Simulation summary

compound & case & functional & remark & result \\
\hline
the reaction CH3OH* → CH2OH* + H* on Ru(0001) precovered with 1.9 (Cp) per nm² & 1.59 nm² cell & r2SCAN+rVV10//rev-vdW-DF2 & the same calculation in rev-vdW-DF2 missed its lab check on clean surfaces' barriers; any barrier to entering the layer is left out & energy of the activated complex relative to the reactant in the gas phase -0.05 eV \\
elementary step MoO2Cl2* → MoO2Cl* + Cl* on O-covered Mo(110) with 10.7 preadsorbed O atoms per nm² & 1.12 nm² cell & rev-vdW-DF2 & this method missed its lab check on clean surfaces' barriers; the layer has a lower arrangement that the search missed; the saddle has no imaginary mode on a rigid slab; the layer rearranges into a higher form than its reference, and a lower one may exist; DFT didn't follow the whole path & energy of the activated complex relative to the reactant in the gas phase -2.66 eV; transition-state energy relative to that on the clean surface, both referenced to the gas phase 1.83 eV \\